First-principles data

gas-phase dissociative electron attachment e⁻ + Nb(NtBu)(OH)3 → Nb(NtBu)(OH)2⁻ + OH by ωB97M-V//ωB97X-D3(BJ) (remark: not checked against measurements) → thermodynamic threshold (T = 0 K) 4.23 eV
the reaction CO2* → CO* + O* on Ir(111) by harmonic transition-state theory on optB88-vdW//rev-vdW-DF2 (remark: the same calculation in rev-vdW-DF2 missed its lab check on barriers) → log10 k<sub>fwd</sub> (s⁻¹) at 200 °C 5.3, log10 k<sub>fwd</sub> (s⁻¹) at 300 °C 6.2, log10 k<sub>fwd</sub> (s⁻¹) at 400 °C 6.8, log10 k<sub>b</sub> (s⁻¹ per site, unit coverages) at 300 °C 1.4, log10 of the fraction of gas-phase collisions with the surface that lead to reaction at 300 °C -5.8